DFT results

| compound | space group | system | functional | E − E(P1 order, 58% unlike pairs) [meV per atom] |
|---|---|---|---|---|
| Rh₈Al₅Ga₃ | P1 | P1-type order, 50% pairs of dissimilar atoms | DFT-PBEsol | -0.396 |
| Fe₂Si₈As₃P₅ | P1 | P1-type order, 42% pairs of dissimilar atoms | DFT-PBEsol | 0.889 |